First-principles data

compound & symmetry & theory & remark & result \\
\hline
Tb-AV-22 (K3TbSi3O8(OH)2) & - & HSE06 & 4f levels left out & theoretical band gap 6.5 eV \\
Ag$_2$CoRb$_3$H$_9$ & R$\bar{3}$m & r2SCAN & - & permittivity at 633 nm (ε1) 3.5; permittivity at 633 nm (ε2) 2.1 \\
BaLi$_2$SiS$_4$ & I$\bar{4}$2m & r2SCAN & - & electron density of states mass 0.45 m_e; effective density of conduction states at 300 K 7.6e+18 per cm³; distance to the next conduction band 1.46 eV; hole mass 1.1 m_e; hole density of states mass 1.0 m_e; effective density of valence states at 300 K 2.5e+19 per cm³ \\
TaGaLi$_4$O$_6$ & C2 & r2SCAN shifted to the HSE06 gap & - & onset of direct absorption at 1 per μm 5.93 eV; theoretical onset above band gap 0.12 eV; onset of direct absorption at 10 per μm 6.08 eV; direct absorption at 589 nm 0.00 per μm; efficiency of an ideal solar cell 0.5 μm thick by direct absorption 0.0 % \\
WV$_2$Si$_6$ & C222 & r2SCAN & - & nearest neighbours (Si–Si) 2.44 Å; nearest neighbours (V–Si) 2.48 Å; nearest neighbours (W–Si) 2.55 Å \\
CaMg8Ag4 & I4/mmm & r2SCAN & - & interband ε2 (3 eV) 5.8; interband ε2 (5 eV) 2.2 \\
Pd5PtBi2 & Pbam & r2SCAN & - & permittivity at 633 nm (ε1) -1.4; permittivity at 633 nm (ε2) 47 \\
HgPbF$_6$ & R$\bar{3}$ & r2SCAN & - & electrons per atom (filled shells, Pb 6s) 0.8; band centre from the valence band top (filled shells, Pb 6s) -6.73 eV; electrons per atom (filled shells, Pb 6p) 0.6; band centre from the valence band top (filled shells, Pb 6p) -3.26 eV; electrons per atom (filled shells, Hg 5d) 9.9; band centre from the valence band top (filled shells, Hg 5d) -3.24 eV \\
PtNi$_8$P$_2$ & Cm & r2SCAN & - & mean Bader basin volume (Ni) 10.2 Å³; mean Bader basin volume (Pt) 17.2 Å³; mean Bader basin volume (P) 12.4 Å³ \\
IrFe$_3$Hf$_4$ & Pmmm & r2SCAN & - & mean Bader basin volume (Hf) 13.6 Å³; mean Bader basin volume (Fe) 17.0 Å³; mean Bader basin volume (Ir) 23.1 Å³ \\
CoTi4Te8 & C2/m & r2SCAN+rVV10 & - & electrons per atom (filled shells, Co 3d) 7.8; band centre from the Fermi level (filled shells, Co 3d) -2.14 eV; electrons per atom (filled shells, Ti 3d) 2.9; band centre from the Fermi level (filled shells, Ti 3d) -2.42 eV; electrons per atom (filled shells, Te 5s) 1.8; band centre from the Fermi level (filled shells, Te 5s) -11.62 eV \\
Rh$_2$Ti$_2$La & I4/mmm & r2SCAN & - & electrons per atom (filled shells, Rh 4d) 8.3; band centre from the Fermi level (filled shells, Rh 4d) -3.13 eV \\